{"formula": "PbBi intermetallic", "sg": "P4/mmm, tetragonal", "case": "-2% equibiaxial strain in (110)", "xc": "DFT-LDA", "density of states N(E) averaged over approximately EF ± 0.2 eV [states/eV per atom]": 0.531, "average Fermi velocity [10⁵ m/s]": 10.61}
{"formula": "RePtNiGa intermetallic", "sg": "F4̄3m, cubic", "xc": "DFT (PBEsol)", "remark": "not the ground state", "density of states N(E) averaged over approximately EF ± 0.2 eV [states/eV per atom]": 1.223, "average Fermi velocity [10⁵ m/s]": 2.455, "largest local spin magnetic moment μ_spin [μB]": 0.000}
{"formula": "lanthanum magnesium germanide (LaMg₂Ge₂)", "sg": "P3̄m1, trigonal", "case": "same cell size and shape as LaAl₂Ge₂", "xc": "DFT (PBEsol)", "density of states N(E) averaged over approximately EF ± 0.2 eV [states/eV per atom]": 0.509, "orientationally averaged unscreened plasma frequency [eV]": 4.596, "unscreened plasma energy in the basal plane [eV]": 4.622, "intraband plasma frequency ωp (E ∥ c) [eV]": 4.543, "ρ0λ averaged over transport directions [10⁻¹⁶ Ω m²]": 14.19, "in-plane ρ0 × λ (⊥ c) [10⁻¹⁶ Ω m²]": 14.05}
{"formula": "FePt2Pd", "sg": "P4/mmm", "xc": "DFT (PBEsol)", "remark": "not the ground state", "density of states N(E) averaged over approximately EF ± 0.2 eV [states/eV per atom]": 1.152, "average Fermi velocity [10⁵ m/s]": 2.954, "spin polarisation near the Fermi level [%]": -39.38, "isotropic shear modulus μ (Hill approximation) [GPa]": 87.99, "E_VRH [GPa]": 234.9, "c11 [GPa]": 320.1}
{"formula": "HfNb₂CN₂", "sg": "P3m1, trigonal", "case": "[11̄00], [0001] shear strain component = +4.5%", "xc": "r2SCAN meta-GGA", "density of states N(E) averaged over approximately EF ± 0.2 eV [states/eV per atom]": 0.389, "energy difference ΔE with respect to the unstrained lattice [meV/atom]": 15.12, "τ [GPa]": 9.446}
{"formula": "VO₂ (vanadium(IV) oxide)", "case": "two-dimensional crystal", "xc": "r2SCAN meta-GGA", "density of states N(E) averaged over approximately EF ± 0.2 eV [states/eV per atom]": 0.519, "spin polarisation near the Fermi level [%]": 100, "largest local spin magnetic moment μ_spin [μB]": 0.840}
{"formula": "CoRh", "sg": "Cmcm", "xc": "TPSS", "remark": "not the ground state", "density of states N(E) averaged over approximately EF ± 0.2 eV [states/eV per atom]": 1.075, "average Fermi velocity [10⁵ m/s]": 2.739, "spin polarisation near the Fermi level [%]": -15.96, "largest local spin magnetic moment μ_spin [μB]": 1.972}
{"formula": "VOBr (vanadium(III) oxide bromide)", "case": "two-dimensional crystal, same cell size and shape as TiOBr", "xc": "WC", "density of states N(E) averaged over approximately EF ± 0.2 eV [states/eV per atom]": 0.879, "spin polarisation near the Fermi level [%]": 99.81, "largest local spin magnetic moment μ_spin [μB]": 1.800}
{"formula": "HfNbO4", "sg": "P-4m2", "xc": "LAK", "density of states N(E) averaged over approximately EF ± 0.2 eV [states/eV per atom]": 0.680}
{"formula": "Ge₂SbGaTe₅", "sg": "P3m1, trigonal", "case": "+3% equibiaxial strain in (0001)", "xc": "LDA+SOC", "remark": "doubtful", "density of states N(E) averaged over approximately EF ± 0.2 eV [states/eV per atom]": 0.253}
{"formula": "potassium gold aluminum iodide (K₂AuAlI₆)", "sg": "P4/mmm, tetragonal", "case": "external pressure of 2 GPa", "xc": "DFT (PBE)", "density of states N(E) averaged over approximately EF ± 0.2 eV [states/eV per atom]": 0.094}
{"formula": "EuS (europium monosulfide)", "sg": "Fm3̄m, cubic", "xc": "PBEsol+U", "remark": "doubtful", "density of states N(E) averaged over approximately EF ± 0.2 eV [states/eV per atom]": 0.129, "spin polarisation near the Fermi level [%]": 89.99}
{"formula": "B2 ruthenium monoaluminide", "xc": "WC", "density of states N(E) averaged over approximately EF ± 0.2 eV [states/eV per atom]": 0.778, "average Fermi velocity [10⁵ m/s]": 5.657}
{"formula": "CoPd intermetallic", "sg": "R3̄m, rhombohedral", "case": "+1.5% equibiaxial strain in (101̄0)", "xc": "WC", "density of states N(E) averaged over approximately EF ± 0.2 eV [states/eV per atom]": 1.132, "average Fermi velocity [10⁵ m/s]": 3.488, "spin polarisation near the Fermi level [%]": -73.71, "largest local spin magnetic moment μ_spin [μB]": 1.941, "lab value": "unstrained CoPd (phase not stated): ordered moment 1.97 μB (for Co, neutron diffraction)"}
{"formula": "platinum nickel silicide (PtNiSi)", "sg": "F4̄3m, cubic", "xc": "revPBE", "density of states N(E) averaged over approximately EF ± 0.2 eV [states/eV per atom]": 0.649, "average Fermi velocity [10⁵ m/s]": 6.349}
{"formula": "tantalum titanium silicide (TaTiSi₂)", "sg": "Cmmm, orthorhombic", "case": "same cell size and shape as HfTiSi₂", "xc": "DFT (PBEsol)", "remark": "doubtful", "density of states N(E) averaged over approximately EF ± 0.2 eV [states/eV per atom]": 0.582}